Sr₂Ge₂Se₅ in P2₁/c, monoclinic, Sb(Se) center, 4e site at (0.1, 0.09, 0.94), most favorable growth conditions for the defect
functional: r²SCAN+rVV10 with HSE06 band edges
formation energy in the +1 charge state with the Fermi level at the valence band maximum: 0.22 eV
formation energy in the 0 charge state with the Fermi level at the valence band maximum: 1.36 eV
formation energy in the -1 charge state with the Fermi level at the valence band maximum: 2.56 eV

Si0.933W0.067C in F-43m, random alloy
functional: DFT-r2SCAN
average first-neighbour Si–C interatomic distance: 1.89 Å
average first-neighbour W–C interatomic distance: 2.06 Å

SrCa₄O₅ in C2/m, monoclinic, V(Ca) center, 4i site at (0.4, 0, 0.6), under the growth conditions most favorable for the defect
functional: r²SCAN with HSE06 band edges
defect formation energy at mid-gap: 0.51 eV

Ca6Bi2AsP in P21/c, Pr on Ca's site, site 4e at 0.25 0.69 0.05
functional: r²SCAN+rVV10 with HSE06 band edges
remark: further charges may be stable
number of unpaired spins in the +1 charge state (4f electrons not counted): 0.00
number of unpaired spins in the 0 charge state (4f electrons not counted): 1

NaNd3GeS7 in P63, (0001) surface, ending in Ge over 3 S (out of NaS3) and 3 S and, on the other side, ending in Na (out of NaS3) over S, 3 Nd, 3 S, NaS3 and S
functional: DFT-r2SCAN
average surface formation energy: 0.84 J m-2
half the trace of the mean surface stress tensor (tensile positive): 1.1 N/m

high-pressure δ-vanadium pentoxide
functional: DFT-r2SCAN
first-neighbor distance r(V–O): 1.63 Å

calcium selenogallate (CaGa₂Se₄) in I422, tetragonal, N(Se) center
functional: DFT-HSE06
(+1/-1) CTL above the VBM: 0.63 eV
(+1/-1) CTL below the CBM: 2.00 eV

GdₓCa₁₋ₓTiO₃ (x = 0.375) in Pnma, orthorhombic, substitutionally disordered alloy
functional: r²SCAN+U
site-averaged size of the atomic-sphere spin moment on gadolinium: 6.85 Bohr magnetons
site-averaged size of the atomic-sphere spin moment on titanium: 0.27 Bohr magnetons

CaBi₂S₄ in R-3m, rhombohedral
functional: DFT-HSE06
calculated Eg (1L): 2.31 eV

wurtzite aluminum nitride in P6₃mc, hexagonal, (O(N) + Ge(Al)) complex
functional: DFT-HSE06
remark: shallow levels aren't counted
highest thermodynamically stable charge state: 2 e
lowest stable q: -2 e

Sr₃W₂O₉ in C2/c, monoclinic, Hᵢ center, at the allowed chemical potentials that minimize its formation energy
functional: r²SCAN with HSE06 band edges
formation energy in the +1 charge state with the Fermi level at the valence band maximum: -2.23 eV
formation energy in the 0 charge state with the Fermi level at the valence band maximum: 1.45 eV
formation energy in the -1 charge state with the Fermi level at the valence band maximum: 5.53 eV

TiCu₄ in Pnma, orthorhombic, V(Ti)⁰ center, Ti-rich conditions
functional: DFT-r2SCAN
energy of formation: 2.26 eV

MoP4 in C2/c, (110) surface, ending in P over P and MoP
functional: DFT-r2SCAN
work function Φ: 5.16 eV

CdZnTe₂ in I-42d, tetragonal, Te(Cd) center, at the allowed chemical potentials that minimize its formation energy
functional: r²SCAN+rVV10 with HSE06 band edges
defect formation energy at mid-gap: 1.51 eV

TaVO₅ in P2₁/c, monoclinic, Si(V) center, 4e site (0.15, 0.74, 0.56)
functional: r²SCAN with HSE06 band edges
remark: further charges may be stable
no. of unpaired electrons for defect charge 0: 1
no. of unpaired electrons for defect charge -1: 0.00

Cu₂CdGeTe₃.₆Se₀.₄ in I-42m, tetragonal, substitutionally disordered alloy
functional: DFT-HSE06
calculated energy band gap: 0.72 eV

dichromium nitride (Cr₂N) in P-31m, trigonal, dilute S dopant
functional: DFT-r2SCAN
remark: it replaces N
dissolution energy at saturation: 2.32 eV
change in volume on solute incorporation: 13.7 Å³ per solute atom

Li2W2O7 in P-1, O vacancy, site 2i at 0.08 0.71 0.87
functional: DFT-HSE06
(+2/+1) CTL above the VBM: 3.21 eV
(+2/+1) CTL below the CBM: 1.90 eV
(+1/0) CTL above the VBM: 4.48 eV
(+1/0) CTL below the CBM: 0.63 eV

Nb₃Cr₃N in Fd-3m, cubic, V(Nb)⁰ center, Nb-rich conditions
functional: DFT-r2SCAN
energy of formation: 3.94 eV

wurtzite GaN in P63mc, B on Ga's site, in the growth that favours it most
functional: r²SCAN with HSE06 band edges
formation energy in the 0 charge state with the Fermi level at the valence band maximum: 1.91 eV

Cu2CdSiS4 in Pmn21, P on Si's site, in the growth that favours it most
functional: r²SCAN with HSE06 band edges
remark: further charges may be stable
defect formation energy at mid-gap: 0.95 eV

TlMnAs3S6 in P31c, (11-20) surface, ending in S over As, S, S (out of AsS), As and TlMnS, from the bulk band edges
functional: DFT-HSE06
ionization potential: 6.28 eV

Sr2Mn3Bi2O2 in I4/mmm, (112) surface, ending in half a plane of Mn over Sr
functional: DFT-r2SCAN
work function Φ: 3.15 eV

BaHgSe₂ in Pmc2₁, orthorhombic, La(Ba) center, Wyckoff position 2a (0, 0.1, 0)
functional: r²SCAN+rVV10 with HSE06 band edges
remark: further charges may be stable
(+1/0) CTL above the VBM: 1.54 eV
(+1/0) CTL below the CBM: 0.02 eV

Ba₄Nb₂TeO₁₂ in R3m, rhombohedral, F(O) center, 9b site (0.17, 0.83, 0.5), under growth conditions most favorable to the defect
functional: r²SCAN with HSE06 band edges
remark: further charges may be stable
defect formation energy at mid-gap: 0.47 eV

Sc₉Te₂ in Cmc2₁, orthorhombic
functional: DFT-r2SCAN
first-neighbor distance r(Sc–Te): 2.94 Å
minimum Sc–Sc interatomic distance: 2.99 Å

SrZnV₂O₇ in P2₁/c, monoclinic, (10-2) surface, top layer O, then O and O, from the bulk band edges
functional: DFT-HSE06
ionization potential: 8.49 eV

cesium tetrathioarsenate (Cs₃AsS₄) in Pnma, orthorhombic, N(S) center, direct coordinates 0.21 0.25 0.75, Wyckoff symbol 4c
functional: r²SCAN+rVV10 with HSE06 band edges
ZPL position for hole capture by a center of charge -1: 2.06 eV
dFC (hole capture, initial charge state -1): 0.96 eV
luminescence band maximum for radiative capture of a hole by the defect with charge -1: 1.10 eV
emission FWHM at 300 K for hole capture in charge state -1: 0.56 eV

BiRu₂O₆ in P-31m, trigonal
functional: DFT-r2SCAN
first-neighbor distance r(Ru–O): 1.97 Å
first-neighbor distance r(Bi–O): 2.35 Å

IrSbAs in P21/c, C on As's site
functional: r²SCAN with HSE06 band edges
remark: further charges may be stable
full width at half maximum of the emission band at 300 K for electron capture at charge 0: 0.38 eV

BaBiSbO₆ in P-31c, trigonal, Sb(Bi) center
functional: r²SCAN with HSE06 band edges
remark: Its formation energy is below zero at every Fermi level, so either the crystal takes up this defect in bulk, or a competing phase that would limit it isn't listed
(+1/0) CTL above the VBM: 0.91 eV
(+1/0) CTL below the CBM: 2.45 eV

Al1.25Y0.75O3 in R-3c, random alloy
functional: DFT-HSE06
remark: The cell didn't keep the structure that is given, since its atoms moved up to 1.3 Å from their sites, so its values are those of a distorted form
calculated electronic band gap Eg with SOC included: 5.78 eV
observed: undoped Al1.25Y0.75O3 (garnet, Ia-3d): band gap = 6.5 eV (298 K)